2H-WS2 (P63/mmc) with Te on 2.08% of the S sites (7.7×10²⁰ cm⁻³), bulk layered crystal, periodic array of neutral dopants, at the undoped r2SCAN+rVV10 lattice, no spin-orbit coupling by r2SCAN on r2SCAN+rVV10 geometries (remark: not checked against measurements) => impurity potential seen by electrons 0.00 eV from EC at a crystal momentum transfer of 0.66 Å⁻¹ (rms matrix element × V_cell) 21 eV Å³
amorphous InGaZnO_x (In/Ga/Zn molar ratio 4/1/1), O atom (bonded to 4 In; 2.88 Å from the defect) at an O vacancy holding two H (charge 0; as two H on metals; the missing O was bonded to 4 In; nearest metals In at 2.1 Å, In at 2.2 Å, In at 2.3 Å, In at 2.4 Å and Ga at 3.2 Å) by r2SCAN (remark: not checked against measurements; a learned potential made the glass; with the core hole its sign may differ) => O 1s binding energy shift in the initial-state approximation, relative to the O mean in the pristine film 0.25 eV, initial-state ΔBE(O 1s) vs. the same atom without the defect 0.15 eV
baddeleyite-type HfO2, In on the Hf site complexed with a H interstitial defect, charge -1, spin 1/2, about C1 symmetry, nucleus: O with 4 Hf at 2.12 to 2.28 Å, 2.14 Å from the atom with the most spin by DD-PBE0 on HSE06 geometries (remark: this charge is never the stable one; the sign means little, as η is near 1) => quadrupolar coupling constant χ of oxygen-17 -0.36 MHz
intermediate state in Mo-O bond cleavage by HF(aq) in MoO3 modeled as the cluster MoO2(OH)-OMoO2OH, 1 further explicit water, etchant at 1 mol/L, a path on which the metal first binds the new group; at this point: with the bond whole and a new group other than water on the metal by B3LYP-D4/C-PCM => molybdenum–oxygen separation along the bond to the leaving group 1.944 Å, interatomic distance between Mo and F in the new bond 1.914 Å, angle of the new bond relative to the bond to the leaving group 151 °
reaction Co(iPr-dad)2* → Co(CH3CH(CH3)NCHCNCH(CH3)CH3)(iPr-dad)* + H* on Co/Si-terminated CoSi(100) precovered with 1.9 N(CH3)2 per nm², 1.56 nm² cell, iPr-dad: 1,4-diisopropyl-1,4-diazabutadiene by rev-vdW-DF2 (remark: this method missed its lab check on clean surfaces' barriers; any barrier to entering the layer is left out) => apparent activation barrier, referenced to the gas-phase reactant -0.84 eV
amorphous oxide of In and Ga in the atomic ratio 1:2, O atom (neighbours Ga at 1.84 Å (which has 4 O), Ga at 1.84 Å (4 O), Ga at 1.89 Å (5 O)), quenched structure 3, no defects, broadening of 1 eV, energy axis shifted so the ZnO peak matches experiment by r2SCAN with half a core hole (remark: such values missed their lab check; a learned potential made the glass) => oxygen K-edge XAS onset (0.25 Mb cross-section threshold) 533.64 eV, E_centroid (O K-edge XAS, 528–548 eV) 539.48 eV, E_peak (O K-edge XAS, peak 1 of 2) 537.4 eV, O K-edge absorption peak energy (2nd of 2 peaks) 545.6 eV
COOH on Me-amd-precovered Ru(0001) (3.1 Me-amd/nm²), 1.59 nm² cell, Me-amd: N,N'-dimethylacetamidinate by RPBE//rev-vdW-DF2 (remark: the same calculation in rev-vdW-DF2 missed its lab check on clean surfaces) => formation energy E_f with respect to gaseous H2O, CH4 and H2 2.72 eV
diamond (C), Co on a lattice site, charge -1, spin 1, about C3v symmetry, nucleus: C with 4 C at 1.52 to 1.55 Å, 3.91 Å from the atom with the most spin, mean of 6 alike by r2SCAN on HSE06 geometries => Voronoi spin population of the atom 0.021 electrons
Q³ α-cristobalite SiO2(101) surface (4.9 SiOH nm⁻²), band of the O-H stretch of OH bonded to Si (2 modes per cell) at the reacting site before the step O-SiMe3* + AlCl3 → O-AlCl2* + SiMe3Cl (earlier: SiMe3(NMe2) binds at O-H and loses NMe2 as HNMe2), lateral cell size 1.6 nm² by rev-vdW-DF2 (remark: such values missed their lab check in r2SCAN+rVV10) => intensity-weighted mean harmonic frequency 3644 1/cm
H-covered In0.5Ga0.5P(001)-2×2, band of the P-Zn stretch of Zn bonded to C and P (mixed with the motion of the slab's own bonds; one mode per cell) at the reacting site after the step Zn(CH3)2(g) + H* → ZnCH3* + CH4(g) (at a surface P atom; with one H on each dimer), 1.3 nm² cell by PBEsol (remark: the product may have lower forms) => mean bond distance of the stretching bonds 2.249 Å
amorphous In-Ga-Zn oxide (In:Ga:Zn = 3:1:1), O atom (bonded to 2 In and 2 Ga; to 2 In and 1 Ga without the defect; 3.65 Å from the defect) at an O vacancy (charge +2; the missing O was bonded to 2 In and 1 Ga; nearest metals Ga at 1.7 Å, In at 2.1 Å, In at 2.3 Å, In at 3.2 Å and Ga at 3.3 Å) by r2SCAN (remark: such values missed their lab check; a learned potential made the glass) => ¹⁷O quadrupolar coupling constant C_Q 4.34 MHz, quadrupolar asymmetry parameter ηQ 0.39
reaction ScI* → Sc* + I* on Sc/Si-terminated ScSi(010) (axes c < a < b) by RPBE//rev-vdW-DF2 (remark: this method puts whole depositions too far uphill) => reaction energy with each species adsorbed separately 0.39 eV
AsGaIn≡As• centre near the interface of Al2O3 on As-terminated In0.5Ga0.5As(001), 1.3 Å into the In0.5Ga0.5As from interface 1, the upper As-terminated (001) face of In0.5Ga0.5As against Al2O3, total charge 0, reaction: As• + NH3 → As-NH2 + H by r2SCAN (remark: one path at one site in one model; the released atom ends up bonded, not free; an end point may not be fully relaxed; may include a change elsewhere in the stack; more than one step, with one saddle converged; the path dips below its end; not checked against measurements) => reverse barrier 0.61 eV
polar orthorhombic (Pca21) Hf0.5Zr0.5O2 with La on 3.12% of the cation sites and P on 3.12% of the cation sites, no applied stress, one SQS realization with cell contents Hf15Zr15LaPO64 by HSE06 on r2SCAN+rVV10 geometries (remark: not checked against measurements) => calculated bandgap energy (counting any defect levels) 5.41 eV
amorphous oxide of In and Zn in the atomic ratio 1:2, O atom (bonded to 2 In and 2 Zn; 2.57 Å from the defect) at interstitial H (charge -1; as a hydroxyl; nearest metals Zn at 2.5 Å, Zn at 2.6 Å, Zn at 2.6 Å, In at 2.7 Å and In at 2.7 Å) by r2SCAN (remark: not checked against measurements; a learned potential made the glass; it may ionize in a larger cell; metals trap two of the electrons, and in HSE06 such forms are almost never as stable as charge +1; includes a lasting rearrangement of the glass; without the cell's charged background, about 0.2 eV higher per unit of positive charge; with the core hole its sign may differ) => O 1s binding energy shift in the initial-state approximation, relative to the O mean in the pristine film 0.30 eV, initial-state ΔBE(O 1s) vs. the same atom without the defect -0.04 eV
RhSi in Pnma, no. 62, Ag on the Rh site by RPBE on r2SCAN geometries (remark: not checked against measurements) => heat of solution of silver (references: bulk Ag and bulk Rh) 2.23 eV
wurtzite AlN with Zn on 16.7% of the cation sites and Hf on 16.7% of the cation sites, (0001) film at -3% biaxial strain, one quasi-random Al32Zn8Hf8N48 cell, uniform polarization reversal through the layered hexagonal structure by HSE06 on r2SCAN+rVV10 geometries => calculated bandgap energy (at the transition state) 3.20 eV
baddeleyite (ZrO2), Ge on the Zr site complexed with La on the Zr site, charge 0, spin 1/2, about C1 symmetry, nucleus: Zr with 7 O at 2.02 to 2.37 Å, 2.13 Å from the atom with the most spin by DD-PBE0 on HSE06 geometries (remark: a lower, rearranged state exists; the isotropic part lacks core polarization) => Zr-91 spin-dipolar hyperfine constant A_dip (A∥ = A_iso + 2A_dip) -0.69 MHz
diamond cubic Si in Fd-3m, Ge on Si's site next to interstitial Cl, net spin 0 μB at charge +1 and 1 μB at charge 0 by r2SCAN (remark: the pair isn't bound at some charges; depends on the cell's size; such barriers missed their lab check, and real ones can be far lower) => Marcus-theory energy barrier to electron capture, initial charge +1 0.00 eV
bixbyite Y2O3, O-site vacancy complexed with an Y-site vacancy, charge -2, spin 1/2, on the Y site with 6 O at a mean 2.28 Å, about C1 symmetry, nucleus: Y with 5 O at 2.20 to 2.35 Å, with the most spin by PBEsol on HSE06 geometries => Voronoi spin population of the atom 0.271 electrons
N2 adsorbed on Ir(111) precovered with 1.9 hfac per nm², 1.61 nm² cell, hfac: hexafluoroacetylacetonate by rev-vdW-DF2 (remark: this method missed its lab check on clean surfaces; the clean surface's cell may differ in width) => weakening of adsorption relative to the clean surface (positive if weaker) 0.17 eV
one N2 molecule on free-standing monolayer 1H-WS2 with two S vacancies, one in each face and as close as they can be by HSE06-D3(BJ) on r2SCAN+rVV10 geometries (remark: r2SCAN+rVV10 missed its lab check on the few such cases measured; the top is a crossing of two spin states, not a saddle; the spin crossing may be too high; the gas bonds to the opening on its way, and may stay there; the molecule splits and forms again on the way; the molecule can also react with the sheet; partly strain, at r2SCAN+rVV10's lattice constant) => ETS − E_sheet − E_gas for permeation 1.16 eV, permeation barrier height E(TS) − E(physisorbed) 1.37 eV
NbC in Fm-3m, no. 225, Si on the Nb site, element-rich limits at μi = μi(pure element) or where a vacancy formation energy reaches zero, other compounds neglected by r2SCAN (remark: not checked against measurements) => solution energy of Si under Nb-rich conditions, relative to bulk Si 2.27 eV, solution energy of Si under C-rich conditions, relative to bulk Si 2.20 eV
amorphous Nb2O5, reaction Nb-O + H2S → Nb-SH + H-O of one molecule with one Nb-O bond, at one 2.01 Å bond picked for a low transition state, with the attacked Nb bonded to 5 O, and the leaving O to 2 Nb at an angle of 151° to the bond, before the molecule comes by r2SCAN+rVV10 (remark: a learned potential made the glass) => partial charge of the attacked niobium from Bader analysis 2.83 e, q_Bader(leaving O) -1.09 e
reaction MoH2Cp2* → MoH2(cyclo[CCHCHCHCH])(Cp)* + H* on Mo(110) precovered with 11.4 H per nm², simulation cell of 1.75 nm² in the surface plane by RPBE//rev-vdW-DF2 (remark: an adsorbate's ring lies on the surface, and has nearly left its metal; an adsorbed state may be short-lived; the barrier may be far too high, as the path may not begin at the reactant's lowest pose) => reaction barrier measured from the adsorbed reactant 1.02 eV
sapphire (Al2O3), Ga on the Al site complexed with La on the Al site, charge +1, spin 1/2, about C1 symmetry, nucleus: Al with 6 O at 1.83 to 1.95 Å, 1.92 Å from the atom with the most spin by r2SCAN on HSE06 geometries => quadrupole coupling constant CQ(²⁷Al) 2.66 MHz, Voronoi spin population of the atom 0.001 electrons
ZrHfO4 in Pc, no. 7, W on the Hf site complexed with an O-site vacancy, polar orthorhombic phase, Hf and Zr in alternate (001) planes, charge 0, spin 1, on the O site with 2 Hf and 2 Zr at a mean 2.19 Å, about C1 symmetry, nucleus: Zr with 7 O at 2.04 to 2.29 Å, 3.46 Å from the atom with the most spin by HSE06 (remark: hardly checked against measurements for such a metal; the isotropic part is numerically unsure by about 3 MHz; the isotropic part lacks core polarization) => isotropic component of the ⁹¹Zr hyperfine tensor -5.60 MHz
the gas-phase abstraction SiH(CH3)3 + Br → SiH(CH2)(CH3)2 + HBr by collision-limit rate theory on ωB97M-V//ωB97X-D3(BJ) (remark: no saddle was found, and the real rate may be far lower; a second search found a slower path, over a saddle) => upper bound on log₁₀(k∞/k_coll) at 100 °C -7.1, upper bound on log₁₀(k∞/k_coll) at 200 °C -5.1, upper bound on log₁₀(k∞/k_coll) at 300 °C -3.8, upper bound on log₁₀(k∞/k_coll) at 400 °C -2.9
dissociation of adsorbed Al(C2H5)Br into adsorbed AlBr and C2H5 on the Al-terminated (110) surface of D0₂₃ ZrAl3 by RPBE//rev-vdW-DF2 => reaction barrier measured from the adsorbed reactant 0.48 eV
amorphous InGaZnO_x (In/Ga/Zn molar ratio 1/2/1), Zn atom (bonded to 4 O; 3.85 Å from the defect) at an O vacancy holding two H (charge +2; as one H on metal and a hydroxyl; the missing O was bonded to 2 In, 1 Ga and 1 Zn; nearest metals Zn at 2.0 Å, In at 2.2 Å, In at 2.3 Å, Ga at 2.5 Å and In at 3.4 Å) by HSE06 on r2SCAN geometries (remark: such values missed their lab check; a learned potential made the glass) => ⁶⁷Zn NQCC (C_Q) 15.0 MHz
SiH3CH3 adsorbed on Si-terminated PtSi(011) (axes b < a < c) precovered with 15.8 Si per nm², 1.58 nm² cell by RPBE//rev-vdW-DF2 (remark: the same calculation in rev-vdW-DF2 missed its lab check on clean surfaces; the search may have missed a lower arrangement of the layer) => surface binding energy of the adsorbate, Eb (negative if bound) 0.18 eV, weakening of adsorption relative to the clean surface (positive if weaker) 0.01 eV
amorphous HfO2 film on amorphous SiO2, O atom (bonded to 3 Hf at 1.99 to 2.24 Å; 3.6 Å from the defect's centre; 3.1 Å into the amorphous HfO2 from the interface) at interstitial O (charge +2; 5.4 Å into the amorphous HfO2 from the interface) in a stack by r2SCAN ΔSCF on HSE06 geometries (remark: atoms' shifts narrowly missed their lab check; one small model of the interface; includes a wider rearrangement of the stack) => oxygen 1s binding energy minus its average over the interior of the amorphous HfO2 lacking the defect -0.33 eV